{"formula": "WMo3S3Te5", "sg": "Pm", "case": "at 1 GPa", "xc": "rev-vdW-DF2", "remark": "doubtful", "mh* (harmonic average over directions) [mₑ]": 1.994}